First-principles data

Fe5V12B2 in #65; r2SCAN meta-GGA; shear elastic modulus 102 GPa; Young modulus 252 GPa
Mn4GaSb in P-6m2, (10-12) surface; r2SCAN meta-GGA; E_surf 0.95 J m-2